monoclinic Ga4InZn (C2/m) | DFT-r2SCAN | electron occupation of the 4s subshell per gallium atom: 1.2 | normalized first moment of the occupied Ga 4s projected density of states about EF: -5.85 eV | electron occupation of the 4p subshell per gallium atom: 2.1 | normalized first moment of the occupied Ga 4p projected density of states about EF: -3.97 eV
tetragonal InAu4Ca2Ge3 (P-4m2) | DFT-r2SCAN | electron occupation of the 4s subshell per germanium atom: 1.6 | normalized first moment of the occupied Ge 4s projected density of states about EF: -8.68 eV | electron occupation of the 4p subshell per germanium atom: 3.3 | normalized first moment of the occupied Ge 4p projected density of states about EF: -3.33 eV
cubic RhNi8Te8 (Fm-3m) | DFT-r2SCAN | electron occupation of the 3d subshell per nickel atom: 8.9 | normalized first moment of the occupied Ni 3d projected density of states about EF: -2.20 eV | electron occupation of the 4d subshell per rhodium atom: 8.3 | normalized first moment of the occupied Rh 4d projected density of states about EF: -3.26 eV | electron occupation of the 5s subshell per tellurium atom: 1.8 | normalized first moment of the occupied Te 5s projected density of states about EF: -12.48 eV
hexagonal GaNiNb (P-6m2) | DFT-r2SCAN | electron occupation of the 4d subshell per niobium atom: 4.3 | normalized first moment of the occupied Nb 4d projected density of states about EF: -2.41 eV | electron occupation of the 3d subshell per nickel atom: 8.8 | normalized first moment of the occupied Ni 3d projected density of states about EF: -2.23 eV | electron occupation of the 4s subshell per gallium atom: 1.1 | normalized first moment of the occupied Ga 4s projected density of states about EF: -7.18 eV
tetragonal Cu2PbBaF8 (I422) | r2SCAN+U | electron occupation of the 5p subshell per barium atom: 5.9 | DOS-weighted average of E − E_VBM over occupied Ba 5p states: -9.42 eV | electron occupation of the 6s subshell per lead atom: 1.9 | DOS-weighted average of E − E_VBM over occupied Pb 6s states: -4.08 eV | electron occupation of the 6p subshell per lead atom: 0.6 | DOS-weighted average of E − E_VBM over occupied Pb 6p states: -3.33 eV
monoclinic MnAg5Br12 (C2/m) | r2SCAN+rVV10 | electron occupation of the 4d subshell per silver atom: 9.7 | normalized first moment of the occupied Ag 4d projected density of states about EF: -3.19 eV | electron occupation of the 3d subshell per manganese atom: 5.2 | normalized first moment of the occupied Mn 3d projected density of states about EF: -3.32 eV | electron occupation of the 4p subshell per bromine atom: 5.4 | normalized first moment of the occupied Br 4p projected density of states about EF: -2.44 eV
tetragonal Cu3Pt4Ge (I4/mmm) | DFT-r2SCAN | electron occupation of the 5d subshell per platinum atom: 9.1 | normalized first moment of the occupied Pt 5d projected density of states about EF: -3.48 eV | electron occupation of the 3d subshell per copper atom: 9.7 | normalized first moment of the occupied Cu 3d projected density of states about EF: -2.48 eV | electron occupation of the 4s subshell per germanium atom: 1.5 | normalized first moment of the occupied Ge 4s projected density of states about EF: -9.87 eV
orthorhombic Zn5Ni6Ge (Cmmm) | DFT-r2SCAN | electron occupation of the 3d subshell per nickel atom: 9.1 | normalized first moment of the occupied Ni 3d projected density of states about EF: -1.97 eV | electron occupation of the 3d subshell per zinc atom: 10 | normalized first moment of the occupied Zn 3d projected density of states about EF: -7.55 eV | electron occupation of the 4s subshell per germanium atom: 1.5 | normalized first moment of the occupied Ge 4s projected density of states about EF: -10.06 eV
trigonal AuPdGe2 (P-3m1) | DFT-r2SCAN | electron occupation of the 4d subshell per palladium atom: 9.2 | normalized first moment of the occupied Pd 4d projected density of states about EF: -3.77 eV | electron occupation of the 5d subshell per gold atom: 9.5 | normalized first moment of the occupied Au 5d projected density of states about EF: -5.35 eV | electron occupation of the 4s subshell per germanium atom: 1.6 | normalized first moment of the occupied Ge 4s projected density of states about EF: -8.59 eV
monoclinic C7H9NOS (P21/c) | r2SCAN+rVV10 | electron occupation of the 2p subshell per nitrogen atom: 4.2 | DOS-weighted average of E − E_VBM over occupied N 2p states: -4.47 eV | electron occupation of the 3p subshell per sulfur atom: 2.6 | DOS-weighted average of E − E_VBM over occupied S 3p states: -4.72 eV
monoclinic Al3Ta4Ti2C3 (C2/c) | DFT-r2SCAN | electron occupation of the 3d subshell per titanium atom: 2.9 | normalized first moment of the occupied Ti 3d projected density of states about EF: -2.50 eV | electron occupation of the 5d subshell per tantalum atom: 3.9 | normalized first moment of the occupied Ta 5d projected density of states about EF: -3.32 eV | electron occupation of the 3p subshell per aluminum atom: 2.3 | normalized first moment of the occupied Al 3p projected density of states about EF: -3.13 eV
monoclinic C8H20Cl4N2Pb (P21/c) | r2SCAN+rVV10 | electron occupation of the 2p subshell per nitrogen atom: 4.0 | DOS-weighted average of E − E_VBM over occupied N 2p states: -8.24 eV | electron occupation of the 1s subshell per hydrogen atom: 0.7 | DOS-weighted average of E − E_VBM over occupied H 1s states: -6.13 eV | electron occupation of the 6s subshell per lead atom: 2.0 | DOS-weighted average of E − E_VBM over occupied Pb 6s states: -6.20 eV